amorphous Ga2O3, reaction Ga-O + HF → Ga-F + H-O of one molecule with one Ga-O bond, at one 2.01 Å bond picked as typical, with the attacked Ga bonded to 6 O, and the leaving O to 3 Ga at angles of 107° and 131° to the bond, before the molecule comes / r²SCAN+rVV10 (remark: a learned potential made the glass) / q_Bader(attacked Ga): 2.02 e / AIM charge on the departing oxygen atom: -1.30 e
glassy InGaZnO4, reaction Ga-O + NH3 → Ga-NH2 + H-O of one molecule with one Ga-O bond, at one 1.85 Å bond picked for a low product, with the attacked Ga bonded to 5 O, and the leaving O to 1 Ga and 2 In at angles of 97° and 150° to the bond, in the product / r²SCAN+rVV10 (remark: a learned potential made the glass; other bonds change too; the attacked bond doesn't fully break) / q_Bader(attacked Ga): 1.93 e / AIM charge on the departing oxygen atom: -1.30 e / net atomic charge of the molecule's N from Bader analysis: -1.42 e / Bader charge of the transferred hydrogen: 0.60 e